Task: estimate the DFT-r2SCAN result for an ordered alloy with Zn on 1 of 16 Ru sites in Ru in P63/mmc (neutral Ru15Zn cell of symmetry P-6m2, in tension along [0001], other stresses relaxed) (remark: run without spin, though a magnetic state lies lower at the highest stress).
Answer: interatomic distance for the most elongated Ru–Ru neighbor pair under 12.5% tensile strain 3.026 Å, interatomic distance for the most elongated Ru–Ru neighbor pair under 15% tensile strain 3.113 Å and interatomic distance for the most elongated Ru–Ru neighbor pair under 17.5% tensile strain 3.201 Å